Q: What does PBEsol on rescaled r2SCAN geometries give for brittle cleavage along a (0001) sheet of Pb solutes occupying Ru lattice sites in ruthenium in #194 (3.95 Pb atoms/nm² (1 per 4 primitive surface cells), charge-neutral supercell, cleaved between atomic layers 2.13 Å apart) (remark: not checked against measurements; may be of another magnetic state)?
A: The relaxed work of separation (both faces together) is 3.85 J/m².

Q: What does r²SCAN give for (100) cleavage of dimolybdenum carbide in #60 (ζ-Fe2N-type, a shortest and b longest, separation dividing one plane's atoms between the two sides, both surfaces ending in C) (remark: not checked against measurements)?
A: The relaxed work of separation (both faces together, in the 1×1 cell) is 6.23 J/m².

Task: estimate the PBEsol on rescaled r2SCAN geometries result for (111) cleavage of boron nitride in #216 (fracture surfaces ending in B and N layers respectively, originally 1.56 Å apart) (remark: not checked against measurements; may depend on the slab's thickness; the slab has begun to turn into another phase).
Answer: relaxed work of separation (both faces together, in the 1×1 cell) 12.28 J/m²

Task: estimate the HSE06 on r2SCAN geometries result for (0001) cleavage of gallium oxide in #167 (corundum phase, Ga termination on both faces, interlayer spacing 0.60 Å at the cleavage plane) (remark: not checked against measurements).
Answer: relaxed work of separation (both faces together, in the 1×1 cell) 2.14 J/m²

Q: What does r2SCAN+rVV10 give for (11-20) cleavage of carbon in #194 (graphite-like lattice, initial interplanar distance 1.23 Å across the cleavage plane) (remark: not checked against measurements; may depend on the slab's thickness; the clean faces are a reconstruction, which may need heat to form)?
A: The relaxed work of separation (both faces together, in the 1×1 cell) is 7.07 J/m².

Task: estimate the RPBE on rescaled r2SCAN geometries result for (110) cleavage of tantalum nitride in #225 (N- and Ta-terminated fracture surfaces, with the atoms of one atomic plane partitioned between them) (remark: not checked against measurements; in r2SCAN the structure is unstable, or nearly so, even before it's strained; may depend on the slab's thickness; the clean faces are a reconstruction, which may need heat to form; the slab may have begun to change phase, so it may depend on the thickness; the slab has begun to turn into another phase).
Answer: relaxed work of separation (both faces together, in the 1×1 cell) 1.598 J/m²

Task: estimate the r²SCAN result for (100) cleavage of RuTi in #221 (3.07 Å × 6.13 Å simulation cell, separated along a stepped cut) (remark: not checked against measurements; r2SCAN probably overstates the clean faces' magnetism).
Answer: relaxed work of separation (both faces together, for the lowest structure found in r2SCAN) 6.03 J/m²

Task: estimate the r²SCAN result for brittle cleavage along a (100) sheet of Hf solutes occupying Mo lattice sites in molybdenum in #229 (2.52 Hf atoms/nm² (1 per 4 primitive surface cells), charge-neutral supercell, cleaved between atomic layers 1.58 Å apart) (remark: not checked against measurements; r2SCAN probably overstates the clean faces' magnetism).
Answer: relaxed work of separation (both faces together) 6.55 J/m²